{"formula": "interstitial O atom close to the interface between SiO2 and 4H-SiC(11-20)", "case": "amorphous SiO2 layer, 0.8 Å away from interface 1, bonded to 2 silicon atom(s) when the charge is +1 and 2 when it is -2", "xc": "TASK", "remark": "one site in one model; one charge is only metastable; its rebonding leaves an atom further out short of a bond; the defect moves or rebonds away from this site; its depth differs with its charge; the same calculation in HSE06 missed its lab check", "(0/-1) charge transition level above the VBM of 4H-SiC [eV]": -0.16}